{"compound": "surface reaction cyclo[C(CCH)CHCH(O)CHCH](ads) → cyclo[C(CC)CHCH(O)CHCH](ads) + H(ads) on Ru(10-11)", "method": "RPBE//rev-vdW-DF2", "remark": "not checked against measurements", "reaction energy E_rxn, non-interacting separate adsorbates [eV]": -0.01}
{"compound": "first transition state in the aqueous cleavage of the B-O bond of [B(OH)F2-OSiH3]⁻ (a cluster model of borosilicate glass) by OH⁻", "system": "3 further explicit waters, etchant at 1 mol/L, dissociative path; at this point: B-O breaks", "method": "B3LYP-D4/C-PCM", "remark": "continuum solvation is poor at so high a charge", "B–O(leaving group) distance [Å]": 2.352, "imaginary frequency (absolute value) [1/cm]": 132}
{"compound": "gas-phase OH⁺ formation via e⁻ + TeO2(OH)2 → TeO2(OH) + OH⁺ + 2e⁻", "method": "r2SCAN-D4//ωB97X-D3(BJ)", "remark": "not checked against measurements", "thermodynamic threshold (T = 0 K) [eV]": 15.61}
{"compound": "substrate-free Hf0.5Zr0.5O2 film with a thickness of 4 cation layers, cut parallel to the (010) plane of the polar Pca21 crystal", "system": "polar axis c, Hf and Zr in alternate planes, with 2 H2O taken up on each face per 27 Å² cell", "method": "r2SCAN+rVV10", "remark": "not checked against measurements", "mean interplanar spacing of cation planes 1 and 2 over both film surfaces, indexed from each surface inwards [Å]": 2.312, "mean interplanar spacing of cation planes 2 and 3 over both film surfaces, indexed from each surface inwards [Å]": 2.694}
{"compound": "Au_3/ML-WS2 (ML = monolayer)", "system": "lowest form found, unreacted with the surface", "method": "DFT (PBEsol)", "remark": "the same calculation in r2SCAN+rVV10 missed its lab check", "Eb = [n E_adatom/slab − E_cluster/slab − (n − 1) E_slab]/n [eV]": 1.13, "single-atom removal energy, referenced to an isolated adatom on the surface [eV]": 1.21, "E_form per atom (vs. bulk metal) [eV]": 1.70, "E_bind per atom, free-atom reference (positive = stable) [eV]": 2.03}
{"compound": "gas-phase reaction Mg(acac)2(NMe3) → Mg(acac)2 + NMe3", "system": "acac: acetylacetonato", "method": "a collision-limit estimate on r2SCAN-D4//PBE0-D3(BJ)", "remark": "not checked against measurements", "log10 of an upper bound on the high-pressure rate constant in s⁻¹ at 200 °C": 11.0, "log10 of an upper bound on the high-pressure rate constant in s⁻¹ at 300 °C": 12.3}
{"compound": "amorphous In-Ga-Zn oxide (In:Ga:Zn = 1:3:6)", "system": "O atom (bonded to 1 In, 1 Ga and 2 Zn; 2.63 Å from the defect) at an O vacancy (charge +2; the missing O was bonded to 1 In, 2 Ga and 1 Zn; nearest metals Zn at 2.3 Å, In at 2.6 Å, Ga at 2.8 Å, Ga at 2.9 Å and Ga at 3.1 Å)", "method": "LAK on r2SCAN geometries", "remark": "such values missed their lab check; a learned potential made the glass", "¹⁷O quadrupole coupling constant (C_Q) [MHz]": -3.38}
{"compound": "monoclinic HfO2", "space_group": "P21/c", "system": "Be on Hf's site", "method": "r2SCAN meta-GGA", "remark": "this charge state isn't settled", "local magnetic moment on the Be atom in charge state +1, within its PAW sphere [μB]": -0.01}